DFT results

* orthorhombic Pca2_1 Hf0.5Zr0.5O2:Al (6.25% of cation sites) with compensating vacancies on 1.56% and additional uncompensated vacancies on 3.12% of the O sites, no applied stress, one SQS realization with cell contents Hf15Zr15Al2O61: HSE (remark: not checked against measurements) average clamped static dielectric constant 24.3, average high-frequency dielectric constant ε_∞ 4.78, static dielectric constant for E ∥ a (long axis), clamped cell 20.7, ε_b at fixed strain (static) 25.6, clamped static relative permittivity along the polar axis c 26.5
* Cu3Pt [Pm-3m], antiphase domain boundary on (111), 1/2[1-10] translation across the fault plane: r²SCAN (remark: rough) normal displacement across the fault (positive for expansion) 0.00 angstrom
* activated complex in the gas-phase protolytic reaction between BCl3 and H2O2 that yields BCl2OOH and HCl, along the singlet reaction coordinate: ωB97X-D3(BJ) r(H–Cl) for the bond being formed 1.50 angstrom, Mayer's bond order for the nascent hydrogen-chlorine bond 0.57
* 4-layer stack of InSe in AbbA BccB AbbA BccB stacking, stacking listed bottom to top, anions in uppercase: HSE06-D3(BJ) on r2SCAN+rVV10 geometries (remark: not checked against measurements) ΔV (top vacuum − bottom vacuum) 0.3 mV, perpendicular 2D polarization P_⊥ (positive from bottom to top) 0.003 pC/m
* splitting of chemisorbed CH2CHC into adsorbed CHCHC and a hydrogen adatom on Si-terminated MoSi2(112) with the tetragonal structure: harmonic transition-state theory on r2SCAN+rVV10//rev-vdW-DF2 (remark: the same calculation in rev-vdW-DF2 missed its lab check on barriers) log10(k_1/s⁻¹), forward step, T = 200 °C -3.1, log10(k_1/s⁻¹), forward step, T = 300 °C -0.2, log10(k_1/s⁻¹), forward step, T = 400 °C 1.8, log10 of the reverse reaction rate per site in s⁻¹ at unit coverages and 300 °C 0.1
* alpha-cristobalite SiO2 (101) surface, single silanol coverage 4.9 /nm², reaction O-SiH2I* + O3 → O-SiHI(OOOH)* (oxidant's insertion; following O-H* + SiH2I2 → O-SiH2I* + HI; the grafted Si is bonded to one O of the surface), 1.63 nm² surface cell: HSE06-D3(BJ)//r2SCAN+rVV10 (remark: not checked against measurements; one determinant describes ozone poorly) E_a from the adsorbed state 0.27 eV, saddle-point energy relative to the separated reactants 0.12 eV, E_a,rev 3.91 eV, energetic span δE, max(E_j − E_i) with state j after state i 0.27 eV
* amorphous HfO2 with 6.7 OH per nm², reaction O-H* + BuCN → O-(BuCN·H)* (BuCN = pentanenitrile), 1.19 nm² cell: r2SCAN+rVV10 (remark: not checked against measurements; one patch of a glass that a learned potential made) reaction energy to the adsorbed products, relative to the separated reactants -1.27 eV
* zinc-blende InP [F-43m], Fe_In center, neutral defect with 5 unpaired electrons, concentration 1 × 10²⁰ cm⁻³: PBEsol (partly with r2SCAN force constants) + T-matrix and Boltzmann transport (remark: the same calculation in r2SCAN missed its lab check; leaves out scattering by the defect's spin or reorientation) 300 K lattice thermal conductivity with phonon MFPs boundary-limited to 20 nm 3.64 W/mK, 300 K lattice thermal conductivity with phonon MFPs boundary-limited to 100 nm 8.13 W/mK, 300 K lattice thermal conductivity with phonon MFPs boundary-limited to 1000 nm 17.2 W/mK
* fluorinated α-Al2O3 (0001) surface with an F coverage of 15.3 nm⁻², ligand transfer F* + Zn(CH3)2 → CH3* + ZnF(CH3), which hands CH3 to a top Al atom (originally bonded to 3 O and 3 F), 1.37 nm² surface cell: RPBE//r2SCAN+rVV10 (remark: r2SCAN+rVV10 missed its lab check on barriers; a surface atom is also pulled from its site) E_a from the adsorbed state 1.85 eV, transition-state energy vs. reactants at infinite separation 2.02 eV, energy barrier of the back reaction from the adsorbed products 0.50 eV
* step c-[CCH2CH2CHCHCH2CH2CH](ad) → c-[CCH2CHCHCHCH2CH2CH](ad) + H(ad) on the Si-terminated (011) facet of IrSi (b < a < c): rev-vdW-DF2 (remark: this method missed its lab check) transition-state energy relative to the adsorbed reactant 0.33 eV
* amorphous InGaZnO4 with 6.9 OH/nm², reaction O-H* + O-AlMe(OiPr)* → (O)2Al(OiPr)* + CH4 (later ligand exchange; following O-H* + AlMe2(OiPr) → O-AlMe(OiPr)* + CH4; the grafted Al is bonded to two O of the surface), 1.16 nm² surface cell: HSE06-D3(BJ)//r2SCAN+rVV10 (remark: r2SCAN+rVV10 missed its lab check on barriers; one patch of a glass that a learned potential made) E_a 2.04 eV, reverse activation energy from an intermediate 1.89 eV
* amorphous InZnO_x (In/Zn = 1/1), O atom (neighbours Zn at 2.01 Å (which has 4 O), In at 2.07 Å (4 O), In at 2.20 Å (6 O); 2.69 Å from the defect) at an O vacancy (charge +2; the missing O was bonded to 2 In and 2 Zn; nearest metals Zn at 2.1 Å, In at 2.3 Å, In at 2.5 Å, Zn at 3.0 Å and Zn at 3.1 Å): r2SCAN ΔSCF (remark: not checked against measurements; a learned potential made the glass; without the cell's charged background, about 0.2 eV higher per unit of positive charge) ΔBE(O 1s) relative to the O mean in the defect-free film 0.23 eV
* single Mo adatom on one pseudomorphic layer of Rh grown on Ir(111): transition-state theory on r2SCAN+rVV10 (remark: not checked against measurements; the program warned about an electronic state; the added element's arrangement is assumed) single-path hopping rate in the most favourable direction at 25 °C 8300 s⁻¹, single-path hopping rate in the most favourable direction at 100 °C 450000 s⁻¹, single-path hopping rate in the most favourable direction at 250 °C 4.2e+07 s⁻¹, single-path hopping rate in the most favourable direction at 400 °C 5.2e+08 s⁻¹
* electron-induced dipolar dissociation of gaseous CF2CFCF2 into F⁻ and CF2CFCF⁺, parent molecule: pentafluoroallyl radical: PBE0-D3(BJ)//ωB97X-D3(BJ) (remark: not checked against measurements) 0 K thermochemical limit for the reaction 10.13 eV
* reaction Al(CH3CH(CH2)CH3)2(Cp)* → Al(CH3CH(CH2)CH3)(Cp)* + CH3CH(CH2)CH3* on Al-terminated θ-CuAl2(001): harmonic transition-state theory on RPBE//rev-vdW-DF2 reactive sticking coefficient at 300 °C (log10) -12.9
* the gas-phase reaction CrBr → Cr + Br: a collision-limit estimate on ωB97M-V//PBE0-D3(BJ) (remark: not checked against measurements) log10 of an upper bound on the high-pressure rate constant in s⁻¹ at 200 °C -20.7, log10 of an upper bound on the high-pressure rate constant in s⁻¹ at 300 °C -14.6, log10 of an upper bound on the high-pressure rate constant in s⁻¹ at 400 °C -10.3